First-principles data

Compound, Symmetry, Theory, Remark, Result
cubic nickel, Fm-3m, GGA-PBEsol, not checked against measurements, bulk ballistic conductance per unit area along [1-21] at room temperature 1.90 ×10¹⁵ S/m²
Ta2Si, I4/mcm, PBEsol + non-self-consistent spin-orbit coupling on rescaled r2SCAN geometries, not checked against measurements, bulk ballistic conductance per unit area along [010] at room temperature 0.257 ×10¹⁵ S/m²
cubic hafnium nitride, Fm-3m, r²SCAN, not checked against measurements, bulk ballistic conductance per unit area along [111] at room temperature 1.19 ×10¹⁵ S/m²
trigonal Cu2Al3, P-3m1, RPBE on rescaled r2SCAN geometries, not checked against measurements, bulk ballistic conductance per unit area along [1-100] at room temperature 0.618 ×10¹⁵ S/m²